DFT results

## SnPtS2Se2 (Pm)
r2SCAN results
directional harmonic mean hole mass ⟨1/m_h*⟩⁻¹: 0.549 m0

## TiSiN2O (Cc)
r2SCAN+rVV10 results
remark: doubtful
directional harmonic mean hole mass ⟨1/m_h*⟩⁻¹: 2.480 m0

## Li2LuBiS4 (C2/m)
PW91 results
directional harmonic mean hole mass ⟨1/m_h*⟩⁻¹: 0.827 m0

## WMoO6 (Pmn21), sheet, 2 layers
rev-vdW-DF2 results
directional harmonic mean hole mass ⟨1/m_h*⟩⁻¹: 1.211 m0

## InAlO3 (C2/m)
PBEsol results
remark: doubtful
directional harmonic mean hole mass ⟨1/m_h*⟩⁻¹: 3.935 m0

## ordered Ge0.5Si0.5O2 (I41md)
TPSS results
directional harmonic mean hole mass ⟨1/m_h*⟩⁻¹: 1.246 m0

## Sc3AlInN5 (Cm)
PBEsol results
directional harmonic mean hole mass ⟨1/m_h*⟩⁻¹: 0.579 m0
mixing enthalpy with respect to C2/m Sc3In2N5 and C2/m Sc3Al2N5: 24.50 meV atom⁻¹

## Ag3NbTe3S (R3m)
PBE results
directional harmonic mean hole mass ⟨1/m_h*⟩⁻¹: 0.473 m0

## YScAl2N4 (Pmm2)
WC results
directional harmonic mean hole mass ⟨1/m_h*⟩⁻¹: 0.439 m0

## La2B4O8BrCl (P1)
r2SCAN results
remark: doubtful
directional harmonic mean hole mass ⟨1/m_h*⟩⁻¹: 2.025 m0

## Mg6TeSe5 (P31m)
LDA results
directional harmonic mean hole mass ⟨1/m_h*⟩⁻¹: 0.483 m0
mixing enthalpy with respect to P63mc MgTe and P63mc MgSe: 6.160 meV atom⁻¹

## TaNbP2O10 (P4mm)
PBE results
remark: doubtful
directional harmonic mean hole mass ⟨1/m_h*⟩⁻¹: 2.066 m0

## AlGa2PAs2 (P1)
PBE+D3 results
directional harmonic mean hole mass ⟨1/m_h*⟩⁻¹: 0.187 m0

## In2GaAl2P5 (Cm)
PBE results
directional harmonic mean hole mass ⟨1/m_h*⟩⁻¹: 0.249 m0
Hill shear modulus: 40.40 GPa
VRH Young's modulus: 102.0 GPa

## SnGeSc4Te8 (C222)
AM05 results
remark: doubtful: the gap is so narrow that the bands may be inverted
directional harmonic mean hole mass ⟨1/m_h*⟩⁻¹: 0.485 m0

## B3P2As (I-4m2)
GLLB-SC results
directional harmonic mean hole mass ⟨1/m_h*⟩⁻¹: 0.269 m0

## Cd2HfSnO6 (Cm)
PBEsol results
remark: doubtful
directional harmonic mean hole mass ⟨1/m_h*⟩⁻¹: 2.384 m0

## Na4CrSO8 (Amm2)
PBE results
directional harmonic mean hole mass ⟨1/m_h*⟩⁻¹: 3.998 m0

## Al2TaNbO8 (Cm)
PBE results
remark: doubtful
directional harmonic mean hole mass ⟨1/m_h*⟩⁻¹: 1.240 m0

## orthorhombic germanium selenide, freestanding sheet, 1-layer slab
RPBE results
remark: doubtful
directional harmonic mean hole mass ⟨1/m_h*⟩⁻¹: 0.184 m0

## ordered SnS1.5Se0.5 (Cm)
PBE+D3 results
remark: doubtful
directional harmonic mean hole mass ⟨1/m_h*⟩⁻¹: 0.861 m0

## Li3InCo2O6 (C2/m)
revPBE results
remark: doubtful
directional harmonic mean hole mass ⟨1/m_h*⟩⁻¹: 4.243 m0

## Na2Se2S (Cmc21)
r2SCAN+rVV10 results
directional harmonic mean hole mass ⟨1/m_h*⟩⁻¹: 1.263 m0
mixing enthalpy with respect to Cmc21 Na2S3 and Cmc21 Na2Se3: 29.11 meV atom⁻¹

## ordered HfS0.5Se1.5 (Pm)
GLLB-SC results
directional harmonic mean hole mass ⟨1/m_h*⟩⁻¹: 0.319 m0

## ordered GeSe1.5S0.5 (C2)
PBE results
directional harmonic mean hole mass ⟨1/m_h*⟩⁻¹: 0.447 m0

## monoclinic germanium phosphide (C2/m), freestanding sheet, 1-layer slab
rev-vdW-DF2 results
directional harmonic mean hole mass ⟨1/m_h*⟩⁻¹: 0.505 m0

## WMoS4 (Cm), sheet, 1 layer
PBE+D3(BJ) results
directional harmonic mean hole mass ⟨1/m_h*⟩⁻¹: 0.494 m0

## Li2ZnSi2O6 (P2)
RPBE results
remark: doubtful
directional harmonic mean hole mass ⟨1/m_h*⟩⁻¹: 2.086 m0
Γ-point frequency of the computational cell's topmost phonon branch: 1018 cm^-1

## Be2Zn3S2Te3 (Cm)
GLLB-SC results
directional harmonic mean hole mass ⟨1/m_h*⟩⁻¹: 0.334 m0

## ordered Sn0.25Ge0.75Se (P21/m)
LDA results
directional harmonic mean hole mass ⟨1/m_h*⟩⁻¹: 0.168 m0

## Y4Sc2AlInN8 (Pm)
PBEsol results
directional harmonic mean hole mass ⟨1/m_h*⟩⁻¹: 0.645 m0

## Zn3Si2GeN6 (C2/m)
LDA results
directional harmonic mean hole mass ⟨1/m_h*⟩⁻¹: 0.745 m0